Within HSE, CuYSn (P63mc) is found to have a volume of 21.6 Å³/atom.